formula & space group & theory & calculated Eg [eV] \\
\hline
monoclinic LiAs₃O₈ & No. 14 & HSE06 & 3.10 \\